DFT results

Ga4AsBi3 [P-43m] was studied in HSE, where its DOS within ~0.2 eV of EF equals 0.024 states/eV per atom, its Hill shear modulus equals 28.99 GPa, its VRH-averaged elastic modulus E equals 72.34 GPa, its c11 equals 75.41 GPa, its c12 equals 33.98 GPa and its c44 equals 36.31 GPa.